Q: What does DD-PBE0 on HSE06 geometries give for C on O's site next to Y on Al's site in alpha-Al2O3 (R-3c) (charge -1, spin 1/2, about C1 symmetry, nucleus: Al with 5 O at 1.88 to 2.07 Å and 1 C at 1.89 Å, 1.89 Å from the atom with the most spin) (remark: the isotropic part lacks core polarization)?
A: The ²⁷Al isotropic hyperfine coupling constant is -45.4 MHz and the ²⁷Al dipolar hyperfine coupling b (A∥ = a_iso + 2b) is 1.17 MHz.

Q: What does r2SCAN on HSE06 geometries give for a germanium-on-aluminum substitution complexed with a germanium-on-aluminum substitution in AlN (charge -1, spin 1/2, about Cs symmetry, nucleus: Al with 4 N at 1.87 to 1.89 Å, 3.24 Å from the atom with the most spin, mean of 2 alike) (remark: this charge is never the stable one; the isotropic part lacks core polarization)?
A: The ²⁷Al isotropic hyperfine coupling constant is 10.7 MHz and the ²⁷Al dipolar hyperfine coupling b (A∥ = a_iso + 2b) is 1.60 MHz.